Compound; Space group; Case; Functional; Workfunction [eV]
intermetallic TaSn2(001) surface; No. 70; terminated by 2 Sn, with Sn beneath; DFT-r2SCAN; 4.81
LaNiBi; F-43m; (111) surface, ending in Bi over Ni; DFT-r2SCAN; 4.82
titanium selenide (Ti11Se4); No. 12; (001)-oriented surface, Se-terminated, with Ti beneath; DFT-r2SCAN; 4.25
Sc2AsS(10-11) surface; No. 166; Sc-terminated, with As beneath; DFT-r2SCAN; 3.09
intermetallic LaZn2Al2(101) surface; No. 139; Zn-terminated, with Al beneath; DFT-r2SCAN; 4.37
lanthanum magnesium antimonide (La6Mg23Sb); No. 225; (111)-oriented surface, terminated by 3 Mg, with 3 La beneath; DFT-r2SCAN; 3.44
nickel iron oxide (Ni2FeO4); No. 227; (111)-oriented surface, Fe-terminated, with 3 O beneath; DFT-r2SCAN; 5.23
titanium telluride (Ti5Te); No. 65; (110)-oriented surface, Te-terminated, with Ti beneath; DFT-r2SCAN; 3.92
La3Ni4Ga2; C2/m; (100) surface, ending in half a plane of La over Ni; DFT-r2SCAN; 2.53
L12 Pt3Ag(111) surface; No. 221; Pt3Ag-terminated, with Pt3Ag beneath; DFT-r2SCAN; 5.33
intermetallic ScZrNi4Al2(10-11) surface; No. 187; terminated by a half layer of Al, with Sc beneath; DFT-r2SCAN; 3.49
Co5Ga6; Immm; (101) surface, ending in Co over 2 Ga; DFT-r2SCAN; 4.25
intermetallic La2Au(100) surface; No. 62; La-terminated, with Au beneath; DFT-r2SCAN; 2.46
yttrium boride (Y2B5); No. 14; (001)-oriented surface, terminated by a half layer of Y, with B, Y, B, B, 2 B, 2 B, B, B, Y, B and 2 Y beneath; DFT-r2SCAN; 2.74
Heusler Ni2ZrGa; Fm-3m; (111) surface, ending in half a plane of Ni over Ga; DFT-r2SCAN; 4.49
NdCoSi3; I4mm; (101) surface, ending in half a plane of Nd over Si; DFT-r2SCAN; 2.98
Sr4Ti4O11; Amm2; (100) surface, ending in half a plane of Sr2O over O; DFT-r2SCAN; 1.96
manganese cobalt germanide (Mn3Co4Ge); No. 139; (001)-oriented surface, MnGe-terminated, with 2 Co beneath; DFT-r2SCAN; 3.69
intermetallic Ni3Cu(10-11) surface; No. 187; Cu-terminated, with Ni beneath; DFT-r2SCAN; 4.75
Zr(C2O4)(OH)2(110) surface; No. 15; O-terminated, with CH beneath; DFT-r2SCAN; 2.78
beta-protactinium trihydride(210) surface; No. 223; terminated by 4 H, with PaH beneath; DFT-r2SCAN; 2.82
intermetallic SrPd2Cu3(10-11) surface; No. 191; Cu-terminated, with Pd beneath; DFT-r2SCAN; 4.08
intermetallic BaYPt2Zn2(10-11) surface; No. 164; Pt-terminated, with Zn beneath; DFT-r2SCAN; 3.45
NbRhSi; Pnma; (100) surface, ending in half a plane of Nb over Nb; DFT-r2SCAN; 3.65
intermetallic MgPd4Au3(101) surface; No. 139; terminated by a half layer of Au, with Pd, Au, Pd and Au beneath; DFT-r2SCAN; 5.06
niobium nitride (Nb4N5); No. 87; (101)-oriented surface, N-terminated, with Nb beneath; DFT-r2SCAN; 3.63
La4NiSn8; Pmm2; (001) surface, ending in 2 Sn over La, Sn and Sn; DFT-r2SCAN; 4.74
titanium aluminum nitride (Ti2AlN); No. 160; (01-12)-oriented surface, Ti-terminated, with N, Ti and Al beneath; DFT-r2SCAN; 3.37
tin tantalum niobium sulfide (Sn2TaNbS4); No. 187; (10-11)-oriented surface, terminated by a half layer of S, with S and Nb beneath; DFT-r2SCAN; 4.42
D03 triiron aluminide(110) surface; -; Fe3Al-terminated, with Fe3Al beneath; DFT-r2SCAN; 4.76
scandium nickel telluride (Sc6NiTe2); No. 189; (11-20)-oriented surface, terminated by 2 Sc, with NiTe2 beneath; DFT-r2SCAN; 2.95
intermetallic Y2Pt(100) surface; No. 62; Y-terminated, with Pt beneath; DFT-r2SCAN; 2.80